DFT (PBEsol) run on eta-AuSn4(010) surface (#68), 5.9 Å film finished: E_vac − EF = 3.78 eV
LDA+SOC run on Ta2W3, (001) film, about 8 Å thick ({100} on the underlying cubic axes), with Nb for the outermost W finished: E_vac − EF = 4.09 eV
r2SCAN meta-GGA run on ordered Sn0.5Ge0.5Se, Br replacing Se (next to 2 Ge and 1 Sn) in a sheet, 1 in 16 (remark: doubtful: it relaxed to a cell whose proportions differ from the given one's by over 8%) finished: E_vac − EF = 3.93 eV
HSEsol run on calcium bismuth arsenide (Ca2BiAs) (#123), (110) surface, 5.0 Å film finished: E_vac − EF = 3.79 eV
r2SCAN+SOC run on ScHfCu (I4mm), (110) surface, 6.7 Å film finished: E_vac − EF = 3.44 eV
r2SCAN meta-GGA run on Sc5AsTe5(100) surface (#12), 18.1 Å film finished: E_vac − EF = 3.91 eV
BEEF-vdW run on Ca2Sn2AsP (P4mm), (110) surface, 5.9 Å film finished: E_vac − EF = 4.12 eV
optB88-vdW run on Pd2Cu2Sn intermetallic (#12), (110) surface, 10.1 Å film finished: E_vac − EF = 4.56 eV
HISS run on Ba4PdAu intermetallic (#15), (001) surface, 9.5 Å film finished: E_vac − EF = 2.35 eV
DFT (PBEsol) run on Sr2MgAg intermetallic (#123), (110) surface, 8.3 Å film finished: E_vac − EF = 2.67 eV
HSEsol run on Zr3Co2Cu3 (P-62m), (10-10) surface, 17.0 Å film finished: E_vac − EF = 3.71 eV
r2SCAN meta-GGA run on MgHfZrAg intermetallic, (110) film, about 9 Å thick, with Li for the outermost Ag finished: E_vac − EF = 3.77 eV
DFT (PBEsol) run on SrPdAl3 intermetallic, (100) film, about 13 Å thick finished: E_vac − EF = 3.84 eV
DFT-LDA run on Ir7Rh3 intermetallic (#12), (010) surface, 7.6 Å film finished: E_vac − EF = 5.80 eV
DFT (PBEsol) run on AgCuZn2 (R-3m), (11-20) surface, 5.5 Å film finished: E_vac − EF = 4.35 eV
HISS run on Fe2CoPt3 intermetallic (#10), (110) surface, 9.2 Å film finished: E_vac − EF = 4.63 eV